Simulation summary

According to PBEsol, a (001) slab of Ni3Pd2 (space group #12) (slab thickness = 10.9 Å) (remark: doubtful: it includes the strain energy of another functional's geometry) has an E_surf of 2.43 J/m2.

According to HSE06@PBE, WMo3Se4Te4 (space group P3m1) (remark: doubtful: the step to a band edge, which was taken from another method's bands, may not hold here) has a theoretical widest band gap in the vicinity of the Fermi level of 0.889 eV and a theoretical ε(lowest unoccupied) − ε(highest occupied) of 0.889 eV.